BeS (P63mc) was studied in DFT (r2SCAN), where its rms displacement of Be along c at 298 K equals 0.084 Å, its r.m.s. amplitude of thermal vibration of Be transverse to the c-axis at T = 298 K equals 0.084 Å, its rms displacement of S along c at 298 K equals 0.070 Å and its r.m.s. amplitude of thermal vibration of S transverse to the c-axis at T = 298 K equals 0.070 Å.

monoclinic Ca2 Hf3 O8 (C2/m, No. 12) was studied in DFT (r2SCAN), where its root-mean-square displacement of calcium atoms along a at 298 K equals 0.076 Å, its Ca rms displacement from equilibrium along b, ⟨u_b²⟩^(1/2), at 298 K equals 0.080 Å, its rms displacement of Ca along c at 298 K equals 0.085 Å, its root-mean-square displacement of hafnium atoms along a at 298 K equals 0.074 Å, its Hf rms displacement from equilibrium along b, ⟨u_b²⟩^(1/2), at 298 K equals 0.063 Å and its rms displacement of Hf along c at 298 K equals 0.063 Å.

tetragonal Ca1 Pt1 Si3 (I4mm, No. 107) was studied in DFT (r2SCAN), where its rms displacement of Ca along c at 298 K equals 0.094 Å, its r.m.s. amplitude of thermal vibration of Ca transverse to the c-axis at T = 298 K equals 0.095 Å, its rms displacement of Pt along c at 298 K equals 0.068 Å, its r.m.s. amplitude of thermal vibration of Pt transverse to the c-axis at T = 298 K equals 0.072 Å, its rms displacement of Si along c at 298 K equals 0.077 Å and its r.m.s. amplitude of thermal vibration of Si transverse to the c-axis at T = 298 K equals 0.093 Å.

Within DFT (r2SCAN), monoclinic B2 Li3 O6 Sc1 (P21/c, No. 14) is found to have a root-mean-square displacement of boron atoms along a at 298 K of 0.070 Å, a B rms displacement from equilibrium along b, ⟨u_b²⟩^(1/2), at 298 K of 0.077 Å, an rms displacement of B along c at 298 K of 0.070 Å, a root-mean-square displacement of oxygen atoms along a at 298 K of 0.078 Å, an O rms displacement from equilibrium along b, ⟨u_b²⟩^(1/2), at 298 K of 0.096 Å and an rms displacement of O along c at 298 K of 0.081 Å.

Within r2SCAN+rVV10, Cs2LiScCl6 (R-3m) is found to have an rms displacement of Cl along c at 298 K of 0.141 Å and a r.m.s. amplitude of thermal vibration of Cl transverse to the c-axis at T = 298 K of 0.141 Å.

InSe2O5F (C2221) was studied in DFT (r2SCAN), where its root-mean-square displacement of indium atoms along a at 298 K equals 0.101 Å, its In rms displacement from equilibrium along b, ⟨u_b²⟩^(1/2), at 298 K equals 0.095 Å, its rms displacement of In along c at 298 K equals 0.084 Å, its root-mean-square displacement of selenium atoms along a at 298 K equals 0.098 Å, its Se rms displacement from equilibrium along b, ⟨u_b²⟩^(1/2), at 298 K equals 0.102 Å and its rms displacement of Se along c at 298 K equals 0.098 Å.

tavorite LiFe(SO4)F (P-1) was studied in r2SCAN+U, where its root-mean-square displacement of lithium atoms along a at 298 K equals 0.114 Å, its Li rms displacement from equilibrium along b, ⟨u_b²⟩^(1/2), at 298 K equals 0.134 Å, its rms displacement of Li along c at 298 K equals 0.166 Å, its root-mean-square displacement of iron atoms along a at 298 K equals 0.096 Å, its Fe rms displacement from equilibrium along b, ⟨u_b²⟩^(1/2), at 298 K equals 0.099 Å and its rms displacement of Fe along c at 298 K equals 0.095 Å.

monoclinic Cr1 Cs1 Li1 O4 (P21/c, No. 14) was studied in DFT (r2SCAN), where its root-mean-square displacement of cesium atoms along a at 298 K equals 0.173 Å, its Cs rms displacement from equilibrium along b, ⟨u_b²⟩^(1/2), at 298 K equals 0.151 Å, its rms displacement of Cs along c at 298 K equals 0.155 Å, its root-mean-square displacement of lithium atoms along a at 298 K equals 0.140 Å, its Li rms displacement from equilibrium along b, ⟨u_b²⟩^(1/2), at 298 K equals 0.145 Å and its rms displacement of Li along c at 298 K equals 0.139 Å.

rhombohedral Na1 S2 Y1 (R-3m, No. 166) was studied in DFT (r2SCAN), where its rms displacement of Na along c at 298 K equals 0.121 Å, its r.m.s. amplitude of thermal vibration of Na transverse to the c-axis at T = 298 K equals 0.135 Å, its rms displacement of Y along c at 298 K equals 0.097 Å, its r.m.s. amplitude of thermal vibration of Y transverse to the c-axis at T = 298 K equals 0.079 Å, its rms displacement of S along c at 298 K equals 0.093 Å and its r.m.s. amplitude of thermal vibration of S transverse to the c-axis at T = 298 K equals 0.088 Å.

orthorhombic Fe1 O4 Ta1 (Pbcn, No. 60) was studied in r2SCAN+U, where its root-mean-square displacement of oxygen atoms along a at 298 K equals 0.074 Å, its O rms displacement from equilibrium along b, ⟨u_b²⟩^(1/2), at 298 K equals 0.073 Å and its rms displacement of O along c at 298 K equals 0.070 Å.

Within DFT (r2SCAN), wurtz-stannite Cu2CdSnS4 is found to have a root-mean-square displacement of copper atoms along a at 298 K of 0.135 Å, a Cu rms displacement from equilibrium along b, ⟨u_b²⟩^(1/2), at 298 K of 0.134 Å, an rms displacement of Cu along c at 298 K of 0.129 Å, a root-mean-square displacement of cadmium atoms along a at 298 K of 0.121 Å, a Cd rms displacement from equilibrium along b, ⟨u_b²⟩^(1/2), at 298 K of 0.127 Å and an rms displacement of Cd along c at 298 K of 0.122 Å.

Within DFT (r2SCAN), trigonal Ba1 Ir1 O6 Pt1 (P312, No. 149) is found to have an rms displacement of Ba along c at 298 K of 0.082 Å, a r.m.s. amplitude of thermal vibration of Ba transverse to the c-axis at T = 298 K of 0.104 Å, an rms displacement of Pt along c at 298 K of 0.090 Å, a r.m.s. amplitude of thermal vibration of Pt transverse to the c-axis at T = 298 K of 0.065 Å, an rms displacement of Ir along c at 298 K of 0.091 Å and a r.m.s. amplitude of thermal vibration of Ir transverse to the c-axis at T = 298 K of 0.065 Å.

rhombohedral BaTiO3 (R3m, No. 160) was studied in DFT (r2SCAN), where its rms displacement of Ba along c at 298 K equals 0.070 Å, its r.m.s. amplitude of thermal vibration of Ba transverse to the c-axis at T = 298 K equals 0.072 Å, its rms displacement of Ti along c at 298 K equals 0.058 Å, its r.m.s. amplitude of thermal vibration of Ti transverse to the c-axis at T = 298 K equals 0.066 Å, its rms displacement of O along c at 298 K equals 0.078 Å and its r.m.s. amplitude of thermal vibration of O transverse to the c-axis at T = 298 K equals 0.080 Å.

Within r2SCAN+U, Mg2Ni3O8 (C2/m) is found to have a root-mean-square displacement of oxygen atoms along a at 298 K of 0.072 Å, an O rms displacement from equilibrium along b, ⟨u_b²⟩^(1/2), at 298 K of 0.068 Å and an rms displacement of O along c at 298 K of 0.072 Å.

trigonal Bi1 O6 Sb1 Sr1 (P-31c, No. 163) was studied in DFT (r2SCAN), where its rms displacement of Sr along c at 298 K equals 0.079 Å, its r.m.s. amplitude of thermal vibration of Sr transverse to the c-axis at T = 298 K equals 0.096 Å, its rms displacement of Bi along c at 298 K equals 0.087 Å, its r.m.s. amplitude of thermal vibration of Bi transverse to the c-axis at T = 298 K equals 0.065 Å, its rms displacement of Sb along c at 298 K equals 0.084 Å and its r.m.s. amplitude of thermal vibration of Sb transverse to the c-axis at T = 298 K equals 0.065 Å.

Within DFT (r2SCAN), monoclinic Ca2 Cu1 O6 Ru1 (P21/c, No. 14) is found to have a root-mean-square displacement of calcium atoms along a at 298 K of 0.082 Å, a Ca rms displacement from equilibrium along b, ⟨u_b²⟩^(1/2), at 298 K of 0.079 Å, an rms displacement of Ca along c at 298 K of 0.083 Å, a root-mean-square displacement of copper atoms along a at 298 K of 0.064 Å, a Cu rms displacement from equilibrium along b, ⟨u_b²⟩^(1/2), at 298 K of 0.064 Å and an rms displacement of Cu along c at 298 K of 0.063 Å.

Within DFT (r2SCAN), Na3Ca3GaP4 (P63mc) is found to have an rms displacement of Na along c at 298 K of 0.167 Å, a r.m.s. amplitude of thermal vibration of Na transverse to the c-axis at T = 298 K of 0.138 Å, an rms displacement of Ca along c at 298 K of 0.099 Å, a r.m.s. amplitude of thermal vibration of Ca transverse to the c-axis at T = 298 K of 0.112 Å, an rms displacement of Ga along c at 298 K of 0.097 Å and a r.m.s. amplitude of thermal vibration of Ga transverse to the c-axis at T = 298 K of 0.088 Å.

RhB (P63/mmc) was studied in DFT (r2SCAN), where its rms displacement of Rh along c at 298 K equals 0.059 Å, its r.m.s. amplitude of thermal vibration of Rh transverse to the c-axis at T = 298 K equals 0.056 Å, its rms displacement of B along c at 298 K equals 0.086 Å and its r.m.s. amplitude of thermal vibration of B transverse to the c-axis at T = 298 K equals 0.069 Å.

M-type GdTaO4 (C2/c) was studied in DFT (r2SCAN), where its root-mean-square displacement of gadolinium atoms along a at 298 K equals 0.064 Å, its Gd rms displacement from equilibrium along b, ⟨u_b²⟩^(1/2), at 298 K equals 0.063 Å, its rms displacement of Gd along c at 298 K equals 0.066 Å, its root-mean-square displacement of tantalum atoms along a at 298 K equals 0.059 Å, its Ta rms displacement from equilibrium along b, ⟨u_b²⟩^(1/2), at 298 K equals 0.063 Å and its rms displacement of Ta along c at 298 K equals 0.054 Å.

Within r2SCAN+U, rhombohedral Ni2 O6 Sb1 Y1 (R3, No. 146) is found to have an rms displacement of O along c at 298 K of 0.077 Å and a r.m.s. amplitude of thermal vibration of O transverse to the c-axis at T = 298 K of 0.073 Å.

Within DFT (r2SCAN), AgCuIn2Sn2S8 (Imm2) is found to have a root-mean-square displacement of silver atoms along a at 298 K of 0.117 Å, an Ag rms displacement from equilibrium along b, ⟨u_b²⟩^(1/2), at 298 K of 0.140 Å, an rms displacement of Ag along c at 298 K of 0.127 Å, a root-mean-square displacement of copper atoms along a at 298 K of 0.116 Å, a Cu rms displacement from equilibrium along b, ⟨u_b²⟩^(1/2), at 298 K of 0.175 Å and an rms displacement of Cu along c at 298 K of 0.137 Å.

Within r2SCAN+U, TlMnF4 (C2/c) is found to have a root-mean-square displacement of fluorine atoms along a at 298 K of 0.144 Å, a F rms displacement from equilibrium along b, ⟨u_b²⟩^(1/2), at 298 K of 0.142 Å and an rms displacement of F along c at 298 K of 0.146 Å.

Within r2SCAN+rVV10, orthorhombic K1 Na1 Se1 (Pnma, No. 62) is found to have a root-mean-square displacement of potassium atoms along a at 298 K of 0.141 Å, a K rms displacement from equilibrium along b, ⟨u_b²⟩^(1/2), at 298 K of 0.143 Å, an rms displacement of K along c at 298 K of 0.155 Å, a root-mean-square displacement of sodium atoms along a at 298 K of 0.147 Å, a Na rms displacement from equilibrium along b, ⟨u_b²⟩^(1/2), at 298 K of 0.135 Å and an rms displacement of Na along c at 298 K of 0.138 Å.

tetragonal Ge1 O4 V1 (I41md, No. 109) was studied in r2SCAN+U, where its rms displacement of Ge along c at 298 K equals 0.049 Å, its r.m.s. amplitude of thermal vibration of Ge transverse to the c-axis at T = 298 K equals 0.054 Å, its rms displacement of V along c at 298 K equals 0.054 Å, its r.m.s. amplitude of thermal vibration of V transverse to the c-axis at T = 298 K equals 0.058 Å, its rms displacement of O along c at 298 K equals 0.059 Å and its r.m.s. amplitude of thermal vibration of O transverse to the c-axis at T = 298 K equals 0.066 Å.

tetragonal Cu2 Ge1 Mn1 Te4 (I-42m, No. 121) was studied in r2SCAN+rVV10, where its rms displacement of Te along c at 298 K equals 0.112 Å and its r.m.s. amplitude of thermal vibration of Te transverse to the c-axis at T = 298 K equals 0.112 Å.

alpha-PrB3O6 was studied in DFT (r2SCAN), where its root-mean-square displacement of praseodymium atoms along a at 298 K equals 0.066 Å, its Pr rms displacement from equilibrium along b, ⟨u_b²⟩^(1/2), at 298 K equals 0.065 Å, its rms displacement of Pr along c at 298 K equals 0.070 Å, its root-mean-square displacement of boron atoms along a at 298 K equals 0.073 Å, its B rms displacement from equilibrium along b, ⟨u_b²⟩^(1/2), at 298 K equals 0.068 Å and its rms displacement of B along c at 298 K equals 0.080 Å.

Within DFT (r2SCAN), hexagonal Cl3 O6 Pr3 W1 (P63/m, No. 176) is found to have an rms displacement of Cl along c at 298 K of 0.088 Å and a r.m.s. amplitude of thermal vibration of Cl transverse to the c-axis at T = 298 K of 0.094 Å.

tetragonal In1 Pt5 Si1 (P4/mmm, No. 123) was studied in DFT (r2SCAN), where its rms displacement of Pt along c at 298 K equals 0.070 Å, its r.m.s. amplitude of thermal vibration of Pt transverse to the c-axis at T = 298 K equals 0.074 Å, its rms displacement of In along c at 298 K equals 0.079 Å, its r.m.s. amplitude of thermal vibration of In transverse to the c-axis at T = 298 K equals 0.077 Å, its rms displacement of Si along c at 298 K equals 0.071 Å and its r.m.s. amplitude of thermal vibration of Si transverse to the c-axis at T = 298 K equals 0.070 Å.

perovskite DyCoO3 was studied in r2SCAN+U, where its root-mean-square displacement of oxygen atoms along a at 298 K equals 0.068 Å, its O rms displacement from equilibrium along b, ⟨u_b²⟩^(1/2), at 298 K equals 0.067 Å and its rms displacement of O along c at 298 K equals 0.067 Å.

triclinic Ge2 Mg1 O5 (P-1, No. 2) was studied in DFT (r2SCAN), where its root-mean-square displacement of oxygen atoms along a at 298 K equals 0.068 Å, its O rms displacement from equilibrium along b, ⟨u_b²⟩^(1/2), at 298 K equals 0.071 Å and its rms displacement of O along c at 298 K equals 0.072 Å.

orthorhombic Al1 Ba1 H5 (Pna21, No. 33) was studied in DFT (r2SCAN), where its root-mean-square displacement of barium atoms along a at 298 K equals 0.112 Å, its Ba rms displacement from equilibrium along b, ⟨u_b²⟩^(1/2), at 298 K equals 0.108 Å, its rms displacement of Ba along c at 298 K equals 0.103 Å, its root-mean-square displacement of aluminum atoms along a at 298 K equals 0.095 Å, its Al rms displacement from equilibrium along b, ⟨u_b²⟩^(1/2), at 298 K equals 0.098 Å and its rms displacement of Al along c at 298 K equals 0.094 Å.

Within DFT (r2SCAN), La4Ga2O9 (P21/c) is found to have a root-mean-square displacement of lanthanum atoms along a at 298 K of 0.071 Å, a La rms displacement from equilibrium along b, ⟨u_b²⟩^(1/2), at 298 K of 0.072 Å, an rms displacement of La along c at 298 K of 0.078 Å, a root-mean-square displacement of gallium atoms along a at 298 K of 0.074 Å, a Ga rms displacement from equilibrium along b, ⟨u_b²⟩^(1/2), at 298 K of 0.070 Å and an rms displacement of Ga along c at 298 K of 0.071 Å.